Simulation summary

Ba8PdPt2In (space group P2/m) by DFT (r2SCAN) → ε2 at 3 eV excluding the intraband (Drude) term 3.6, ε2 at 5 eV excluding the intraband (Drude) term 2.8
CaIn₃Sn (space group Cmcm) by DFT (r2SCAN) → ε2 at 0.5 eV excluding the intraband (Drude) term 118, ε2 at 0.75 eV excluding the intraband (Drude) term 71, ε2 at 1 eV excluding the intraband (Drude) term 59, ε2 at 1.25 eV excluding the intraband (Drude) term 40, ε2 at 1.5 eV excluding the intraband (Drude) term 36, ε2 at 2 eV excluding the intraband (Drude) term 29
Sc₃IrAl₃Ge₂ (space group P-62m) by DFT (r2SCAN) → ε2 at 3 eV excluding the intraband (Drude) term 18, ε2 at 5 eV excluding the intraband (Drude) term 10
Y2CuZn3Al4 (space group P-4m2) by DFT (r2SCAN) → ε2 at 3 eV excluding the intraband (Drude) term 17, ε2 at 5 eV excluding the intraband (Drude) term 7.4
ZrNb₂Mo (space group Immm) by DFT (r2SCAN) → ε2 at 0.5 eV excluding the intraband (Drude) term 76, ε2 at 0.75 eV excluding the intraband (Drude) term 37, ε2 at 1 eV excluding the intraband (Drude) term 30, ε2 at 1.25 eV excluding the intraband (Drude) term 31, ε2 at 1.5 eV excluding the intraband (Drude) term 28, ε2 at 2 eV excluding the intraband (Drude) term 25
Ti₃GaN (space group Pm-3m) by DFT (r2SCAN) → ε2 at 3 eV excluding the intraband (Drude) term 18, ε2 at 5 eV excluding the intraband (Drude) term 7.3
ZrTi2Co (space group Cmcm) by DFT (r2SCAN) → ε2 at 3 eV excluding the intraband (Drude) term 19, ε2 at 5 eV excluding the intraband (Drude) term 8.3
Ta₄AlB (space group P4/mcc) by DFT (r2SCAN) → ε2 at 3 eV excluding the intraband (Drude) term 18, ε2 at 5 eV excluding the intraband (Drude) term 9.9
Ba₇Pd₂In₂ (space group Cmmm) by DFT (r2SCAN) → ε2 at 0.5 eV excluding the intraband (Drude) term 37, ε2 at 0.75 eV excluding the intraband (Drude) term 23, ε2 at 1 eV excluding the intraband (Drude) term 20, ε2 at 1.25 eV excluding the intraband (Drude) term 18, ε2 at 1.5 eV excluding the intraband (Drude) term 15, ε2 at 2 eV excluding the intraband (Drude) term 9.7
NiZn₂ (space group Cmcm) by DFT (r2SCAN) → ε2 at 0.5 eV excluding the intraband (Drude) term 59, ε2 at 0.75 eV excluding the intraband (Drude) term 41, ε2 at 1 eV excluding the intraband (Drude) term 27, ε2 at 1.25 eV excluding the intraband (Drude) term 21, ε2 at 1.5 eV excluding the intraband (Drude) term 21, ε2 at 2 eV excluding the intraband (Drude) term 14
Zr₄AuGa₃ (space group Pmm2) by DFT (r2SCAN) → ε2 at 3 eV excluding the intraband (Drude) term 12, ε2 at 5 eV excluding the intraband (Drude) term 8.6
Hf₄BCS₂ (space group P2/m) by DFT (r2SCAN) → ε2 at 0.5 eV excluding the intraband (Drude) term 44, ε2 at 0.75 eV excluding the intraband (Drude) term 41, ε2 at 1 eV excluding the intraband (Drude) term 13, ε2 at 1.25 eV excluding the intraband (Drude) term 6.8, ε2 at 1.5 eV excluding the intraband (Drude) term 4.3, ε2 at 2 eV excluding the intraband (Drude) term 4.5